{"formula": "CsMo3Te3", "sg": "#176", "case": "(0001)-oriented surface, film 11.4 angstroms in thickness", "xc": "DFT-r2SCAN", "theoretical electronic band gap [eV]": 0.00}
{"formula": "Ir2Co", "sg": "C2/m", "case": "(100) surface, 9.3 Å film", "xc": "DFT (LDA)", "remark": "doubtful: it includes the strain energy of another functional's geometry", "surface formation energy [J m-2]": 3.50}
{"formula": "Hf2Ta3Nb2C7", "sg": "#166", "case": "zirconium replacing tantalum (site 1 of 2), dopant: Zr, 11.1%", "xc": "DFT-r2SCAN", "a-axis length [Å]": 3.200, "c-axis length [Å]": 54.87, "⟨dNN⟩ (dopant site, 6-fold coordination) [Å]": 2.291, "relative change in volume per atom [%]": 0.707}
{"formula": "BaGaP2O8", "sg": "C2/m", "case": "Ge substituting for P, 1 in 6", "xc": "r2SCAN+SOC", "DOS near EF (about ±0.4 eV) [states/eV per atom]": 0.756}